formula	symmetry	case	lab value	method	remark	surface energy [J/m²]
hcp barium	P63/mmc	(0001) facet, 14.2 Å thick	-	r²SCAN	-	0.33
Fr2NbBr6	Fm-3m	(110) facet, 3.8 Å thick	-	r²SCAN	-	0.13
ω-titanium	-	(10-11) facet, 15.9 Å thick	Ti (phase not stated): mean surface energy = 1.69 J/m² (solid-vapor, at the melting point)	spline MEAM (force field)	-	1.60
TiW3	Fm-3m	(110) facet, 4.4 Å thick	-	GGA-PBEsol	-	3.11
CaBiO3	P21/c	(010) facet, 9.0 Å thick	-	r²SCAN	-	0.76
Sc4PdCu2Ga	R-3m	(10-10) facet, 6.6 Å thick	-	r²SCAN	-	1.52
RbWCl6	R-3m	(11-20) facet, 4.7 Å thick	-	r²SCAN+SOC	doubtful: it includes the strain energy of another functional's geometry	0.06
TiRhCoSn	F-43m	(110) facet, 4.4 Å thick	-	GGA-PBEsol	not the ground state	1.52
WCo	R-3m	(10-10) facet, 5.4 Å thick	-	r²SCAN	-	2.78
tolovkite (IrSbS)	P213	(001) surface, 6.0 Å film	-	r²SCAN	-	1.16
MgAgInSe3	Cm	(010) facet, 6.4 Å thick	-	HSE	-	0.38
Mg2PdAu8	C2/m	(001) surface, 6.2 Å film	-	PET-OMAD-S (machine-learned potential)	-	1.25
InAlTe2	R3m	(11-20) surface, 4.1 Å film	-	GGA-PBEsol	-	0.17
Hf6N5	C2/m	(110) facet, 4.6 Å thick	-	r²SCAN+rVV10	doubtful: it includes the strain energy of another functional's geometry	2.60
ThCuPO	P4/nmm	(100) facet, 11.6 Å thick	-	SevenNet-l3i5 (machine-learned potential)	-	1.18
BaPt	P63/mmc	(11-20) facet, 5.0 Å thick	-	GGA-PBEsol	-	0.57
Ta4NiP	P4/mcc	(101) surface, 5.7 Å film	-	GGA-PBEsol	-	2.80
Sr2CuO2ClI	I4mm	(100) facet, 4.0 Å thick	-	GGA-PBEsol	-	0.65
U2Co2In	P4/mbm	(100) facet, 11.0 Å thick	-	MACE-MPA-0 (machine-learned potential)	-	1.58
MgZrPdAg	F-43m	(110) facet, 13.9 Å thick	-	GGA-PBEsol	-	1.39
ordered Sr0.2Ca0.8O	C2/m	(010) facet, 6.8 Å thick	-	SevenNet-0 (machine-learned potential)	-	1.19
LaSc2Ga4	Immm	(001) facet, 8.8 Å thick	-	GGA-PBEsol	-	1.01
cadmium oxide (CdO)	P63/mmc	(0001) facet, 11.8 Å thick	CdO (Fm-3m): mean surface energy = 0.5 J/m² (rough surface enthalpy from heat of dissolution of powder, heat of solution calorimetry)	GGA-PBEsol	-	0.56
MgPbSSe	P-6m2	(11-20) facet, 10.0 Å thick	-	SCAN	doubtful: it includes the strain energy of another functional's geometry	0.47